First-principles data

compound	symmetry	case	functional	remark	reduction in lattice thermal conductivity at room temperature [%]	added lattice thermal resistivity Δ(1/κ<sub>L</sub>) at room temperature [m K/kW]
B1 magnesium oxide	-	arsenic interstitial, N<sub>defect</sub> = 1e20 cm^-3, charge state -1, free-carrier scattering omitted	HSE06 (partly with r2SCAN force constants) + T-matrix and Boltzmann transport	the same calculation in r2SCAN missed its lab check on dopants that give free carriers; the defect's scattering is probably a little low	47	16
wurtzite InN	P63mc	interstitial O, charge +1, 1 unpaired electron, no free-carrier scattering, 1e20 defects/cm³, averaged over directions	HSE06 (partly with r2SCAN force constants) + T-matrix and Boltzmann transport	the same calculation in r2SCAN missed its lab check on dopants that give free carriers; the defect's scattering is probably a little low; leaves out scattering by the defect's spin or reorientation; from a small supercell, whose images affect the defect strongly; rough, as an atom is too loosely held to be harmonic	50	7.7
wurtzite aluminum nitride	-	cerium dopant on an aluminum site, charge q = 0, spin moment 1 μ<sub>B</sub>, n<sub>def</sub> = 1×10²⁰ cm⁻³, orientationally averaged	HSE06 (partly with r2SCAN force constants) + T-matrix and Boltzmann transport	the same calculation in r2SCAN missed its lab check; leaves out scattering by the defect's spin or reorientation	68	6.3
AlSb	F-43m	O on Sb's site, charge +1, O relaxed off the site, no free-carrier scattering, 1e20 defects/cm³	r2SCAN + T-matrix and Boltzmann transport	this method missed its lab check on dopants that give free carriers; the defect's scattering is probably a little low	78	55
diamond-cubic Ge	Fd-3m	Ni on Ge's site, neutral, 1e20 defects/cm³	PBEsol (partly with r2SCAN force constants) + T-matrix and Boltzmann transport	the same calculation in r2SCAN missed its lab check; rough, as its electronic state depends on the k-points; the host's gap nearly or wholly closes in this functional; rough, as an atom is too loosely held to be harmonic; the force constants are rough	67	41
4H-SiC	P63mc	Cu on Si's site, 4H polytype, hexagonal (h) Si site, charge -2, 1 unpaired electron, no free-carrier scattering, 1e20 defects/cm³, averaged over directions	HSE06 (partly with r2SCAN force constants) + T-matrix and Boltzmann transport	the same calculation in r2SCAN missed its lab check on dopants that give free carriers; the defect's scattering is probably a little low; leaves out scattering by the defect's spin or reorientation; rough, as its electronic state depends on the k-points	66	4.1
zinc-blende InAs	F-43m	Nb on In's site, charge +1, 1 unpaired electron, no free-carrier scattering, 1e20 defects/cm³	HSE06 (partly with r2SCAN force constants) + T-matrix and Boltzmann transport	the same calculation in r2SCAN missed its lab check on dopants that give free carriers; the defect's scattering is probably a little low; leaves out scattering by the defect's spin or reorientation; from a small supercell, whose images affect the defect strongly	38	23